## Al2TiO5 [#58], +1% (010) biaxial strain
HSE results
maximum first-shell Ti–neighbour separation r_max: 1.820 angstrom
out-of-plane strain normal to (010): -0.793 %